Compound	Theory	VBM of CsBr relative to SiO2 [eV]	CBM of CsBr relative to SiO2 [eV]
Pm-3m CsBr(110)/I-42d SiO2(101) interface, coincidence cell 3	r2SCAN+rVV10 with HSE06 band edges	3.85	1.59